First-principles data

Calculations on an isolated sheet of Ga6Te3Se2S with PET-OMAD-S+D3(BJ) (machine-learned potential) (remark: doubtful: the cell and its end members may not have kept one structure) yield an alloy formation energy referenced to the corresponding Ga2TeSe and Ga2TeS sheets of -1.932 meV per atom.
With DFT (r2SCAN), we obtain for an isolated sheet of Ga6Te3SeS2 (remark: doubtful: it includes the strain energy of another functional's geometry) an alloy formation energy referenced to the corresponding Ga2TeSe and Ga2TeS sheets of -1.770 meV per atom.